Computed values

Task: estimate the transition-state theory on r2SCAN+rVV10 result for the reaction O-H* + Ru(acac)3 → O-Ru(acac)2* + Hacac (Ru(acac)3 = tris(acetylacetonato)ruthenium) at a full inhibitor layer of acetic acid (bound by AcOH + OH* → C2H3O2* + H2O; 3.4 per nm²), less one molecule per cell, on amorphous SiO2 with 4.1×10¹⁴ OH/cm² (A = 1.45 nm², P = 10 Pa) (remark: not checked against measurements; crowded by its periodic images; from a constrained structure, not a true saddle; one patch of a glass that a learned potential made; the slab has a lower form; the top may be a constrained point on the way into the layer; with estimated vibrations).
Answer: Arrhenius activation energy at 250 °C, relative to the adsorbed state 1.74 eV, log10 of the prefactor of the reaction from the adsorbed state in s⁻¹ at 250 °C 10.5 and log10 of the forward rate constant from the adsorbed state (s⁻¹) at 250 °C -6.3

Q: What does transition-state theory on HSE06-D3(BJ)//r2SCAN+rVV10 give for the reaction O-H* + Mo(cht)(CO)3 → O-Mo(CO)3(cht·H)* (Mo(cht)(CO)3 = tricarbonyl(cycloheptatriene)molybdenum) on β-Si3N4(0001) surface terminated with 6.0 OH nm⁻² and 6.0 NH nm⁻² (A = 1.50 nm², P = 10 Pa) (remark: r2SCAN+rVV10 missed its lab check on sticking probabilities; the slab has a lower form; with estimated vibrations)?
A: The Arrhenius activation energy at 250 °C, relative to the adsorbed state is 1.27 eV, the log10 of the forward rate constant from the adsorbed state (s⁻¹) at 250 °C is -0.6, the log10 of the rate constant of the reverse reaction in s⁻¹ at 250 °C is 2.7 and the log10(r_fwd / s⁻¹) per site at 250 °C, reverse reaction neglected is -7.7.

Q: What does transition-state theory on rev-vdW-DF2//r2SCAN+rVV10 give for the reaction Mo(cht)(CO)3 → Mo(cht)(CO)2* + CO* (Mo(cht)(CO)3 = tricarbonyl(cycloheptatriene)molybdenum) at a full inhibitor layer of pyridine (bound by pyridine → C5H4N* + ½ H2; 4.6 per nm²), less one molecule per cell, on clean molybdenum (110) surface (A = 1.54 nm², P = 10 Pa) (remark: not checked against measurements; from a constrained structure, not a true saddle; the inhibitors move aside, over an unknown barrier; the top may be a constrained point on the way into the layer; with estimated vibrations)?
A: The Arrhenius activation energy at 250 °C, relative to the adsorbed state is 1.47 eV, the log10 of the forward rate constant from the adsorbed state (s⁻¹) at 250 °C is -3.5 and the log10 of the reactive sticking probability at 250 °C is -16.1.

Q: What does transition-state theory on r2SCAN+rVV10 give for the reaction MoO2Br2 → MoO2Br* + Br* at a full inhibitor layer of butanethiol (bound by BuSH → C4H9S* + ½ H2; 5.6 per nm²) on pristine (100) surface of TiN (A = 1.78 nm², P = 10 Pa) (remark: not checked against measurements; from a constrained structure, not a true saddle; other bonds change too; the inhibitors move aside, over an unknown barrier; the reference layer relaxed to a lower form; the top may be a constrained point on the way into the layer; with estimated vibrations)?
A: The Arrhenius activation energy at 400 °C, relative to the adsorbed state is 1.13 eV, the log10 of the prefactor of the reaction from the adsorbed state in s⁻¹ at 400 °C is 12.6, the log10 of the forward rate constant from the adsorbed state (s⁻¹) at 400 °C is 4.2, the log10 of the rate constant of the reverse reaction in s⁻¹ at 400 °C is -2.2 and the log10(r_fwd / s⁻¹) per site at 400 °C, reverse reaction neglected is -6.7.

Q: What does transition-state theory on optB88-vdW//r2SCAN+rVV10 give for the reaction O-H* + HfCp(OMe)3 → O-Hf(C5H5)(OMe)2* + MeOH (HfCp(OMe)3 = (cyclopentadienyl)trimethoxohafnium) on amorphous HfO2 with 6.7 OH per nm² (1.19 nm² cell, gas at 10 Pa) (remark: r2SCAN+rVV10 missed its lab check on sticking probabilities; one patch of a glass that a learned potential made)?
A: The Arrhenius activation energy at 250 °C, relative to the adsorbed state is 0.72 eV, the log10 of the forward rate constant from the adsorbed state (s⁻¹) at 250 °C is 6.8 and the log10 of the reactive sticking probability at 250 °C is 0.0.

Task: estimate the transition-state theory on r2SCAN+rVV10 result for the reaction Mo(MeCp)(CO)2(NO) → Mo(MeCp)(CO)(NO)* + CO (Mo(MeCp)(CO)2(NO) = dicarbonyl(methylcyclopentadienyl)(nitrosyl)molybdenum) on amorphous Al2O3 with 7.2×10¹⁴ OH/cm² (A = 1.11 nm², P = 10 Pa) (remark: this method missed its lab check on sticking probabilities; one patch of a glass that a learned potential made; the slab has a lower form).
Answer: Arrhenius activation energy at 250 °C, relative to the adsorbed state 1.18 eV, log10 of the prefactor of the reaction from the adsorbed state in s⁻¹ at 250 °C 11.9, log10 of the forward rate constant from the adsorbed state (s⁻¹) at 250 °C 0.5, log10 of the rate constant of the reverse reaction in s⁻¹ at 250 °C 7.2 and log10 of the reactive sticking probability at 250 °C -8.4

Q: What does transition-state theory on rev-vdW-DF2//r2SCAN+rVV10 give for the reaction Ru(EtCp)(NC4H4) → Ru(EtCp)* + NC4H4* (Ru(EtCp)(NC4H4) = (ethylcyclopentadienyl)(pyrrolyl)ruthenium) at a full inhibitor layer of (dimethylamino)trimethylsilane (bound by SiMe3(NMe2) → SiC5H14N* + ½ H2; 1.9 per nm²), less one molecule per cell, on clean ruthenium (0001) surface (A = 1.57 nm², P = 10 Pa) (remark: not checked against measurements; from a constrained structure, not a true saddle; with estimated vibrations)?
A: The Arrhenius activation energy at 250 °C, relative to the adsorbed state is 0.98 eV, the log10 of the forward rate constant from the adsorbed state (s⁻¹) at 250 °C is 3.7, the log10 of the rate constant of the reverse reaction in s⁻¹ at 250 °C is 4.0 and the log10(r_fwd / s⁻¹) per site at 250 °C, reverse reaction neglected is 3.6.

Q: What does transition-state theory on rev-vdW-DF2//r2SCAN+rVV10 give for the reaction MoCl5 → MoCl4* + Cl* at a full inhibitor layer of 1-hexyne (bound by BuCCH → C6H9* + ½ H2; 5.4 per nm²) on clean tungsten (110) surface (A = 1.48 nm², P = 10 Pa) (remark: not checked against measurements; an unconfirmed saddle; the adsorbed precursor is ionized, so this holds only at about one per cell; the top may be a constrained point on the way into the layer; with estimated vibrations)?
A: The Arrhenius activation energy at 400 °C, relative to the adsorbed state is 1.77 eV, the log10 of the forward rate constant from the adsorbed state (s⁻¹) at 400 °C is -1.8 and the log10(r_fwd / s⁻¹) per site at 400 °C, reverse reaction neglected is -8.6.

Task: estimate the transition-state theory on HSE06-D3(BJ)//r2SCAN+rVV10 result for the reaction O-H* + TiCl4 → O-TiCl3* + HCl at a full inhibitor layer of bis(dimethylamino)dimethylsilane (bound by SiMe2(NMe2)2 + H* → SiC4H12N* + C2H7N; 2.0 per nm²), less one molecule per cell, on amorphous TiO2 with 4.1×10¹⁴ OH/cm² (A = 1.46 nm², P = 10 Pa) (remark: not checked against measurements; one patch of a glass that a learned potential made; with estimated vibrations).
Answer: Arrhenius activation energy at 250 °C, relative to the adsorbed state 0.54 eV, log10 of the forward rate constant from the adsorbed state (s⁻¹) at 250 °C 7.8, log10 of the rate constant of the reverse reaction in s⁻¹ at 250 °C 7.6, kB T² d ln k_des/dT for the gaseous product at 250 °C 0.43 eV, log10 of the rate coefficient for desorption of the gaseous product in s⁻¹ at 250 °C 11.0 and log10 of the reactive sticking probability at 250 °C 0.0

Q: What does transition-state theory on rev-vdW-DF2//r2SCAN+rVV10 give for the reaction MoO2Cl2 → MoO2Cl* + Cl* at a full inhibitor layer of acetylacetone (enol) (bound by Hacac → C5H7O2* + ½ H2; 2.7 per nm²) on clean copper (111) surface (A = 1.48 nm², P = 10 Pa) (remark: not checked against measurements; from a constrained structure, not a true saddle; the adsorbed precursor is ionized, so this holds only at about one per cell; the inhibitors move aside, over an unknown barrier; the top may be a constrained point on the way into the layer; with estimated vibrations)?
A: The Arrhenius activation energy at 400 °C, relative to the adsorbed state is 0.18 eV, the log10 of the forward rate constant from the adsorbed state (s⁻¹) at 400 °C is 10.8 and the log10(r_fwd / s⁻¹) per site at 400 °C, reverse reaction neglected is 1.7.